Simulation summary

PBE0-D3(BJ) run on gas-phase reaction SeMe(SMe) → SeMe + SMe finished: Se-S distance to the leaving ligand in the reactant = 2.173 Å, total Wiberg-Mayer bond order to the leaving ligand = 1.02, relaxed force constant of the bond that breaks = 239 N/m, Bader charge on the leaving ligand in the reactant = -0.12 e, electronic dissociation energy to unrelaxed fragments = 259 kJ/mol